Calculated properties

Within DFT-PBEsol, paraelectric lithium niobate (remark: doubtful) is found to have a mean electron mass of 0.58 m_e.
Ge₂H₈NO₂P in P2₁/c was studied in HISS, where its mean electron mass equals 1.47 m_e.